monoclinic Ni$_2$Pt$_2$Ru$_3$IrSi$_8$ (space group Cm, monoclinic) by N12 => average DOS within approximately ±0.4 eV of the Fermi level 0.414 states/eV per atom, Ir$_2$PtNiSi$_4$–Ru$_2$PtNiSi$_4$ mixing energy (Amm2 endmembers as reference) -4.789 meV atom⁻¹
Cr4CoIr3C2 (space group Cm) by DFT-PBEsol => average nearest-neighbor distance around Ir (CN = 12) 2.674 Å, average nearest-neighbor distance around Co (CN = 12) 2.661 Å
Cs2MnBr6 (space group Fm-3m) by DFT-r2SCAN => CBM effective mass 0.71 m0
orthorhombic Cu$_2$GeS$_2$Se(010) (space group Imm2, orthorhombic), 22.4 Å thick film by DFT-HSE06 => VBM depth below vacuum 5.2 eV
cubic CaPbF$_6$ (calcium hexafluoroplumbate) (space group Fm-3m, cubic), point defect $\mathrm{In_{Pb}}$, substituted fraction x = 1/4 by DFT-r2SCAN (remark: doubtful) => energy of substitution 0.8 eV
orthorhombic Zn$_4$AuPtLa$_2$ (space group Amm2, orthorhombic), point defect $\mathrm{V_{La}}^{×}$ (next to 3 Au and 10 Zn), supercell of 32 atoms by DFT-HSE06 => average DOS within approximately ±0.4 eV of the Fermi level 0.462 states/eV per atom
rhombohedral WMn$_3$O$_6$ (space group R3, rhombohedral) by PBEsol+DMFT => largest lasting magnetic moment of any d shell in the paramagnetic regime 4.822 Bohr magnetons, maximum short-time (τ = 0) d-shell moment 4.840 Bohr magnetons
tetragonal Pt$_3$Rh (space group I4/mmm, tetragonal), point defect $\mathrm{Fe_{Rh}}$, substituted fraction x = 1/8 by r2SCAN+rVV10 => energy of substitution -1.3 eV
SnMn$_3$, slab cut parallel to the (10-10) plane, approximately 9 Å thick by DFT-HSE06 => computed E$_g$ 0.0 eV
monoclinic Ga$_4$In$_8$Sb$_5$P$_7$ (space group C2, monoclinic) by r2SCAN+rVV10 => directionally averaged hole effective mass (harmonic mean) 0.094 m0, In$_2$GaP$_3$–In$_2$GaSb$_3$ mixing energy (P-4m2 endmembers as reference) 48.45 meV atom⁻¹
orthorhombic Au$_3$YCa$_2$ (space group Cmmm, orthorhombic), point defect $\mathrm{Y_{Ca}}^{×}$, supercell size: 24 atoms, reference: pure elements by DFT-PBEsol => ΔE$_f$ -0.3 eV
triclinic Zn$_5$Hg$_2$Se$_2$Te$_5$ (space group P1, triclinic) by DFT-r2SCAN => a 4.315 Å, lattice parameter b 7.494 Å, cell parameter along the c axis 12.95 Å